Compound  Symmetry  System  Theory  Remark  Result
Mo(PF3)5 adsorbed on Si-terminated tetragonal MoSi2(112)  -  -  rev-vdW-DF2  -  net Bader charge on the adsorbate -0.48 e; work function change on adsorption (one adsorbate per 1.65 nm²) 0.88 eV; highest harmonic wavenumber of the adsorbate 873 cm-1
bare Ir(111)  -  surface Ir atom (bonded to 9 Ir, and to C of the adsorbate; 0.1 Å above the adsorbate-free surface's top heavy atom; one of 2 alike) beside the adsorbed product of the step Ru(EtCp)2 → C14H17Ru* + H* (Ru(EtCp)2 dissociates at a C-H bond of an ethyl's CH3), coverage 0.98 per nm²  PBEsol ΔSCF on r²SCAN+rVV10 geometries  its lab check passed, but had no case like this; the product may have lower forms  core-level Ir 4f7/2 binding energy (from the Fermi level, calibrated to one measured line) 60.46 eV; core-level Ir 4f7/2 binding-energy shift (relative to the substrate's own line) -0.34 eV
Y atom inserted into amorphous SiO2  -  total charge +1, sample mean over the set of cells  HSE06 on r²SCAN geometries  the same calculation in r2SCAN missed its lab check; a learned potential made the glass; a lower path may be missing  barrier to migrate 10 Å from its lowest site 3.53 eV
amorphous multicomponent oxide with In, Ga and Zn cations in a mole ratio of 5:1:6  -  H atom (of a hydroxyl; nearest O at 0.971 and 1.92 Å; its O has Zn at 1.90 Å (which has 4 O), In at 2.34 Å (4 O)) at interstitial H (charge -1; as a hydroxyl; nearest metals Zn at 2.3 Å, Zn at 2.4 Å, In at 2.7 Å, In at 2.7 Å and In at 3.1 Å)  LAK on r²SCAN geometries  such values missed their lab check, which had only other elements; a learned potential made the glass; metals trap two of the electrons, and in HSE06 such forms are almost never as stable as charge +1; includes a lasting rearrangement of the glass  quadrupole coupling C_Q of ²H 0.274 MHz; field-gradient asymmetry η 0.07
the reaction COOH* → CO2* + H* on Si-terminated Mo3Si(110)  -  -  harmonic transition-state theory on r²SCAN+rVV10//rev-vdW-DF2  the same calculation in rev-vdW-DF2 missed its lab check on barriers  log10 of the forward rate constant in s⁻¹ (200 °C) 4.6; log10 of the forward rate constant in s⁻¹ (300 °C) 6.0; log10 of the forward rate constant in s⁻¹ (400 °C) 7.0; log10 of the backward rate constant in s⁻¹ (300 °C, per site at unit coverages) 6.0
gaseous B(OH)3  -  name: trihydroxyborane  ωB97M-V//ωB97X-D3(BJ)  -  change in the cation's energy on relaxing from the neutral's geometry -0.53 eV
Si(110) with a monolayer of H (one on each outermost Si atom)  -  etch step (*Si)(*SiH)SiCl2 + HCl(g) → (*Si)SiCl3 + *SiH2 (HCl breaking the Si-Si chain bond; once the site has reacted with 1 HCl), cell area 1.25 nm²  transition-state theory on RPBE//r²SCAN+rVV10  r2SCAN+rVV10 missed its lab check on barriers  log10 of the rate of crossing the barrier in s⁻¹ (from the gas at 1 Torr, per free site, 25 °C) -28.5; log10 of the rate of crossing the barrier in s⁻¹ (from the gas at 1 Torr, per free site, 250 °C) -15.1; log10 of the rate of crossing the barrier in s⁻¹ (from the gas at 1 Torr, per free site, 600 °C) -7.9
hexagonal gallium nitride  -  N antisite on the Ga site, charge -1, spin 1/2, about Cs symmetry, nucleus: N with 3 Ga at 1.85 to 1.86 Å, 2.65 Å from the atom with the most spin  DD-PBE0 on HSE06 geometries  -  isotropic ¹⁴N hyperfine coupling a 13.6 MHz; axial ¹⁴N hyperfine coupling b (A∥ = a + 2b) 3.04 MHz; quadrupole coupling eQVzz/h of ¹⁴N -2.10 MHz; net spin on the atom (in its Voronoi cell) 0.057 electrons
dissociation of adsorbed CH3CH(CH3)NCH2 into adsorbed CH3CH(CH3)NCH and H on the Al/Co-terminated CoAl(110) surface  -  -  r²SCAN+rVV10//rev-vdW-DF2  not checked against measurements; the slab's lower magnetic state isn't used  reaction energy (each species adsorbed separately) -0.55 eV
gas-phase reaction MoO2F → MoOF + O  -  -  ωB97M(2)//PBE0-D3(BJ)  not checked against measurements  reaction enthalpy at 298 K 623.8 kJ/mol
dissociation equilibrium [Cd(H2O)7]²⁺ ⇄ H⁺ + [Cd(OH)(H2O)5]⁺ + H2O in aqueous medium  -  -  ωB97M-V/SMD//B3LYP-D4 with no outer waters and a literature proton hydration energy  this method missed its lab check; the method's mean absolute error on like measurements is 4.1 log units  pKa at 25 °C 7.8; standard Gibbs energy of reaction at 25 °C 44.7 kJ/mol
gas-phase dissociation Zn(MeCp)2⁻ (rearranged) → Zn(MeCp)⁻ (rearranged) + MeCp  -  -  ωB97M-V//ωB97X-D3(BJ)  not checked against measurements  dissociation energy at 0 K 1.06 eV
polar orthorhombic (Pca21) ZrO2 with Ge on 6.25% of the cation sites  -  (111) film at -1% biaxial strain, one quasi-random Zr30Ge2O64 cell, lowest unconstrained path found for polarization reversal in 32 formula units  r²SCAN+rVV10  -  volume per cation site (at the transition state) 33.55 Å³; calculated band gap (at the transition state) 4.4 eV
monoclinic hafnium oxide  -  Hf interstitial, charge +1, spin 1/2, about C1 symmetry, nucleus: O with 4 Hf at 2.12 to 2.23 Å, 4.66 Å from the atom with the most spin  r²SCAN on HSE06 geometries  -  quadrupole coupling eQVzz/h of ¹⁷O -0.59 MHz; net spin on the atom (in its Voronoi cell) 0.014 electrons
Ag  Fm-3m  free-standing 1.55 nm diameter [100] nanowire, 45 atoms per repeat, 300 K, current along the wire  RPBE on rescaled r²SCAN geometries  not checked against measurements  ballistic conductance 18.5 G₀; ballistic conductance per cross-sectional area 0.718 ×10¹⁵ S/m²; ratio to the bulk's ballistic conductance per area 0.873; ratio to the bulk's conductivity (at the same constant relaxation time) 0.695
thermal ALD cycle Ru(tmm)(CO)3 / purge / HCOOH / purge for Ru on Ru(10-11)  -  doses: 10 Pa for 2 s then 100 Pa for 10 s, with 5 s purges, tmm: trimethylenemethane  a mean-field microkinetic model on rev-vdW-DF2 (worse than guessing on published processes)  this model missed its lab check; the model has no sink for the precursor's carbon, so any that stays limits growth; no sign that the precursor is stable; the precursor may go on decomposing, so the real window may end far lower; the film may be impure  highest temperature of the ALD window (scanned from 50 to 400 °C) 400 °C
the gas-phase dissociation C3H8 → C2H5 + CH3  -  parent molecule: propane  B2GP-PLYP-D3(BJ)//ωB97X-D3(BJ)  not checked against measurements  bond dissociation energy at 0 K 3.65 eV
Mo(110) with a single adatom  -  reaction Mo* + Hhfac(g) → Mo(hfac)(g) + 0.5 H2(g) at the added Mo atom (originally bonded to 4 Mo), 1.75 nm² supercell  r²SCAN+rVV10  not checked against measurements  overall reaction energy per atom removed 3.13 eV
hydroxylated monoclinic ZrO2(-111), with 4.5 bridging OH per nm²  -  reaction Ru(tmm)(CO)3 → Ru(tmm)(CO)2* + CO (Ru(tmm)(CO)3 = tricarbonyl(trimethylenemethane)ruthenium) at a full inhibitor layer of 3-hexyne (bound by hexyne + H* → C6H11*; 3.0 per nm²), less one molecule per cell,, 1.33 nm² cell, gas at 10 Pa  transition-state theory on rev-vdW-DF2//r²SCAN+rVV10  not checked against measurements; an unconfirmed saddle; the reference layer relaxed to a lower form; the separated products may be too high; with estimated vibrations  log10 of the net rate per site in s⁻¹, ignoring competing reactions (150 °C) -21.3; log10 of the net rate per site in s⁻¹, ignoring competing reactions (250 °C) -17.4; log10 of the net rate per site in s⁻¹, ignoring competing reactions (350 °C) -14.7
ZnInGaO4 (indium gallium zinc oxide)  R3m  interstitial F atom, ordered host, 1×10²⁰ defects per cm³ in charge state -1, excluding free-carrier scattering  PBEsol (partly with r²SCAN force constants) + T-matrix and Boltzmann transport  the same calculation in r2SCAN missed its lab check on dopants that give free carriers; the defect's scattering is probably a little low; the real, disordered material conducts heat much less well  lattice thermal conductivity at 300 K (perpendicular to c) 21.5 W/(m K); lattice thermal conductivity at 300 K (along c) 16.7 W/(m K)
adsorbed AlCl3 on a bare α-MoO3 (010) surface  -  non-dissociative adsorption, θ = 0.77 nm⁻²  RPBE-D3//r²SCAN+rVV10  not checked against measurements  adsorption energy (against half a free Al2Cl6 molecule) -0.26 eV
Mg-substituted wurtzite ZnO (50% cation-site substitution)  -  (0001) growth plane, +3% biaxial strain, disorder represented by a single quasi-random Zn24Mg24O48 supercell  PBEsol  not checked against measurements  static permittivity perpendicular to c (at fixed strain) 7.64; static permittivity along c (at fixed strain) 10.17
cristobalite-like germanium diselenide  I-42d  N substitutional on Se, Δμ_i = 0 for all elements, relative to the elemental phases  rev-vdW-DF2 with HSE06 band edges  not checked against measurements  formation energy with Fermi level in mid gap 1.85 eV; most stable charge with Fermi level in mid gap -1 e
hydrogenated amorphous silicon (a-Si:H) containing 10% hydrogen (H12Si108 supercell)  -  one HF molecule, bottleneck in one glass model, ring made of 10 silicon atoms, centred 2.02 Å from the nearest unperturbed host atom, closest guest–host contact H–Si at 2.22 Å  r²SCAN+rVV10  a learned potential made the glass; bonds of the glass change; for the intact gas, which may also react with the glass; another electronic state may be lower; one of the path's saddles is unconfirmed, so the barrier may be too low  length of the hop over the barrier 1.2 Å; largest net move of an atom of the glass in the hop over the barrier 1.4 Å; barrier of that single hop from its shallower side (at coarser settings) 0.41 eV; barrier of that single hop from its deeper side (at coarser settings) 1.39 eV